First-principles data

[ωB97M-V//ωB97X-D3(BJ)] gaseous TaHF4, name: tetrafluorohydridotantalum: Ta 5d weight in the excess-electron MO of the relaxed anion = 71 %, F 2p weight in the excess-electron MO of the relaxed anion = 12 %, Ta 6s weight in the excess-electron MO of the relaxed anion = 8 %, proportion of the additional electron's orbital in the relaxed negative ion not described by the free atoms' occupied shells = 6 %, root-mean-square (RMS) radius of the orbital occupied by the extra electron in the geometry-optimized anion = 1.5 Å
[ωB97M-V//ωB97X-D3(BJ)] gaseous TaEt, name: ethyltantalum: Ta 5d weight in the excess-electron MO of the relaxed anion = 94 %, proportion of the additional electron's orbital in the relaxed negative ion not described by the free atoms' occupied shells = 4 %, root-mean-square (RMS) radius of the orbital occupied by the extra electron in the geometry-optimized anion = 1.6 Å
[ωB97M-V//ωB97X-D3(BJ)] gaseous Ta(SiH3)F4, name: tetrafluoro(silyl)tantalum: Ta 5d weight in the excess-electron MO of the relaxed anion = 72 %, F 2p weight in the excess-electron MO of the relaxed anion = 15 %, H 1s weight in the excess-electron MO of the relaxed anion = 4 %, proportion of the additional electron's orbital in the relaxed negative ion not described by the free atoms' occupied shells = 9 %, root-mean-square (RMS) radius of the orbital occupied by the extra electron in the geometry-optimized anion = 1.5 Å
[ωB97M-V//ωB97X-D3(BJ)] gaseous TaCl4(OSiMe3), name: tetrachloro(trimethylsiloxo)tantalum: Ta 5d weight in the excess-electron MO of the relaxed anion = 69 %, Cl 3p weight in the excess-electron MO of the relaxed anion = 24 %, proportion of the additional electron's orbital in the relaxed negative ion not described by the free atoms' occupied shells = 7 %, root-mean-square (RMS) radius of the orbital occupied by the extra electron in the geometry-optimized anion = 1.7 Å
[ωB97M-V//ωB97X-D3(BJ)] gaseous Ta(NtBu)(NMe2)2, name: (tert-butylimido)bis(dimethylamido)tantalum: Ta 5d weight in the excess-electron MO of the relaxed anion = 58 %, Ta 6s weight in the excess-electron MO of the relaxed anion = 35 %, root-mean-square (RMS) radius of the orbital occupied by the extra electron in the geometry-optimized anion = 2.0 Å
[ωB97M-V//ωB97X-D3(BJ)] gaseous Ta(NtBu)(NEtMe)3, name: (tert-butylimido)tris(ethylmethylamido)tantalum (TBTEMT) (remark: the ion is at best metastable): Ta 5d weight in the excess-electron MO of the relaxed anion = 72 %, Ta 6s weight in the excess-electron MO of the relaxed anion = 9 %, N 2p weight in the excess-electron MO of the relaxed anion = 7 %, root-mean-square (RMS) radius of the orbital occupied by the extra electron in the geometry-optimized anion = 1.8 Å
[ωB97M-V//ωB97X-D3(BJ)] gaseous TaHF2, name: difluorohydridotantalum: Ta 5d weight in the excess-electron MO of the relaxed anion = 48 %, Ta 6s weight in the excess-electron MO of the relaxed anion = 44 %, proportion of the additional electron's orbital in the relaxed negative ion not described by the free atoms' occupied shells = 6 %, root-mean-square (RMS) radius of the orbital occupied by the extra electron in the geometry-optimized anion = 2.1 Å
[ωB97M-V//ωB97X-D3(BJ)] gaseous Ta(NtBu)Cl3, name: (tert-butylimido)trichlorotantalum: Ta 5d weight in the excess-electron MO of the relaxed anion = 69 %, Cl 3p weight in the excess-electron MO of the relaxed anion = 17 %, Ta 6s weight in the excess-electron MO of the relaxed anion = 6 %, proportion of the additional electron's orbital in the relaxed negative ion not described by the free atoms' occupied shells = 6 %, root-mean-square (RMS) radius of the orbital occupied by the extra electron in the geometry-optimized anion = 1.7 Å
[ωB97M-V//ωB97X-D3(BJ)] gaseous TaHCl3, name: trichlorohydridotantalum: Ta 5d weight in the excess-electron MO of the relaxed anion = 80 %, Cl 3p weight in the excess-electron MO of the relaxed anion = 15 %, proportion of the additional electron's orbital in the relaxed negative ion not described by the free atoms' occupied shells = 5 %, root-mean-square (RMS) radius of the orbital occupied by the extra electron in the geometry-optimized anion = 1.6 Å
[ωB97M-V//ωB97X-D3(BJ)] gaseous TaMe, name: methyltantalum: Ta 5d weight in the excess-electron MO of the relaxed anion = 93 %, proportion of the additional electron's orbital in the relaxed negative ion not described by the free atoms' occupied shells = 5 %, root-mean-square (RMS) radius of the orbital occupied by the extra electron in the geometry-optimized anion = 1.6 Å
[ωB97M-V//ωB97X-D3(BJ)] gaseous TaS, name: tantalum monosulfide (remark: spin-contaminated): Ta 5d weight in the excess-electron MO of the relaxed anion = 99 %, root-mean-square (RMS) radius of the orbital occupied by the extra electron in the geometry-optimized anion = 1.4 Å
[ωB97M-V//ωB97X-D3(BJ)] gaseous TaCl5(SMe2), name: pentachloro(dimethyl sulfide)tantalum: Ta 5d weight in the excess-electron MO of the relaxed anion = 69 %, Cl 3p weight in the excess-electron MO of the relaxed anion = 24 %, proportion of the additional electron's orbital in the relaxed negative ion not described by the free atoms' occupied shells = 7 %, root-mean-square (RMS) radius of the orbital occupied by the extra electron in the geometry-optimized anion = 1.8 Å